* Br2ICl (space group C2/m, #12): HSE06+D3 calculated band gap 2.26 eV
* MgGa2HfO6 (space group R3, #146): AM05 (remark: doubtful) hole mass (harmonic mean over directions) 2.271 m_e
* Cu4SnSb (space group C2/m, #12), on the lattice of Au4SnSb: DFT-HSE06 (remark: doubtful: a control may not isolate what it is meant to, or may not be quite as described) density of states within about 0.2 eV of the Fermi level 0.340 states/eV per atom
* Ta2HfC2Si (space group I4mm, #107): PET-MAD-S 1.6 (machine-learned potential) lowest optical phonon at the zone centre (negative if imaginary) 81.48 cm⁻¹
* Si3C (space group P3m1, #156), at 5 GPa: DFT-PBEsol volume 13.7 Å³ per atom
* full-Heusler VFe2Ga: DFT-PBEsol calculated band gap 0.00 eV
* BiTeO (space group I4/mmm, #139): PET-OMAD-S (machine-learned potential) bulk modulus 68 GPa
* YNi3Zn2 (space group Cmmm, #65): LAK (remark: doubtful: it includes the strain energy of another functional's geometry) formation energy -0.29 eV per atom